We ran transition-state theory on optB88-vdW//r2SCAN+rVV10 (no better than guessing on published processes) on the initial uptake of bis(ethylcyclopentadienyl)ruthenium after the inhibitor butanoic acid (100 Pa; a full layer wherever it stays) on adsorbate-free Ru(0001) against model SiOCH (methylated a-SiO2, 2.8 Si-bound CH3 and 1.4 OH per square nanometre) (P_prec = 10 Pa) (remark: r2SCAN+rVV10 missed its lab check on sticking probabilities; first steps on ideal surfaces, not a film's selectivity; one patch of a glass that a learned potential made; the slab may have a lower form; this approach missed its lab check on selectivity; uptake on Ru(0001) is rough) and found that its log10(R_Ru(0001)/R_SiOCH) for uptake at 150 °C is -23.8.